An ordered monolayer of the amine C12H27N (R-NH2 → RNH2*, R = dodecyl) on bare Re(0001) (4.36 molecules per nm², 2 per cell) was studied in optB88-vdW on rev-vdW-DF2 geometries (remark: this kind of calculation missed its lab check; such changes were mostly too negative; noisy by about 0.05 eV), where its change in work function on coating equals -2.84 eV.

Within LAK with a full core hole on r2SCAN geometries, an O atom (neighbours Ga at 1.87 Å (which has 5 O), Ga at 1.92 Å (4 O), In at 2.33 Å (6 O), In at 2.45 Å (6 O); 1.84 Å from the defect) at an O vacancy (charge +2; the missing O was bonded to 3 In and 1 Ga; nearest metals In at 2.1 Å, Ga at 2.4 Å, In at 2.5 Å, In at 2.7 Å and Ga at 3.3 Å) in amorphous In-Ga oxide (In:Ga = 3:1) (1 eV broadening, energy scale calibrated to ZnO's measured peak) (remark: not checked against measurements; a learned potential made the glass) is found to have a peak cross-section of the O K-edge absorption (1st of 3 peaks) of 1.13 Mb, a peak cross-section of the O K-edge absorption (2nd of 3 peaks) of 0.60 Mb and a peak cross-section of the O K-edge absorption (3rd of 3 peaks) of 0.81 Mb.

Within PBE0-D3(BJ)/SMD//B3LYP-D4, the aqueous cleavage of the Si-P bond of Si(OH)3-PH2 (a cluster model of phosphorus-doped silicon) by OH⁻ (3 further explicit waters, etchant at 1 mol/L, associative path) (remark: this method missed its lab check) is found to have a Gibbs energy barrier at 25 °C (largest rise from the reactants or any minimum reached first) of 59.4 kJ/mol and a log10 of the Eyring rate per bond in s⁻¹ (25 °C, 1 mol/L of etchant) of 2.4.

Within ωB97X-D3(BJ), the bimolecular gas-phase exchange RuH2(O)F2 + AlH3 → RuH3(O)F + AlH2F is found to have a Al-F distance (new bond in the second product) of 1.66 Å, a Al-F Mayer bond order (new bond in the second product) of 1.08 and a Hirshfeld charge on the Al in the second product of 0.61 e.

Within r²SCAN, MgZnO2 in space group Pmc2₁ with 3.12% Ge substitution on the Mg sublattice, 6.6×10²⁰ cm⁻³ (atomically ordered alloy, neutral dopants on a regular lattice, r2SCAN cell of the dopant-free crystal, SOC off) (remark: not checked against measurements) is found to have a shift of the valence band edge on doping (aligned at the host's cores) of -0.032 eV, a spectral weight kept by the valence band edge of 83 %, a share of the valence band edge on Ge of 0.0 %, a shift of the conduction band edge on doping (aligned at the host's cores) of 0.215 eV, a spectral weight kept by the conduction band edge of 82 % and a share of the conduction band edge on Ge of 7.3 %.

Within HSE06 on r2SCAN geometries, a Zn atom (bonded to 5 O; to 4 O without the defect; 2.35 Å from the defect) at interstitial H (charge -1; as a hydroxyl; nearest metals Zn at 2.4 Å, Zn at 2.4 Å, Zn at 2.4 Å, Ga at 2.6 Å and In at 2.7 Å) in amorphous InGaZnO_x (In/Ga/Zn molar ratio 1/3/2) (remark: such values missed their lab check; a learned potential made the glass; metals trap two of the electrons, and in HSE06 such forms are almost never as stable as charge +1; includes a lasting rearrangement of the glass) is found to have a quadrupole coupling C_Q of ⁶⁷Zn of -21.5 MHz.

Re interstitial migration in MoN in Pnma, orthorhombic (setting with b shortest and a longest) was studied in RPBE on r2SCAN geometries (remark: not checked against measurements; the perfect host can distort, which makes this less sure), where its migration barrier (along [010]) equals 3.39 eV, its upper bound on the migration barrier (in all three dimensions) equals 3.39 eV and its solution energy at the highest saddle (against bulk Re) equals 11.00 eV.

Within r2SCAN-D4//ωB97X-D3(BJ), the gas-phase silylation Ir(acac)3 + SiH4 → Ir(SiH3)(acac)2 + Hacac (Hacac: acetylacetone (enol), acac: acetylacetonate) (remark: not checked against measurements) is found to have a reaction enthalpy at 298 K of 14.2 kJ/mol.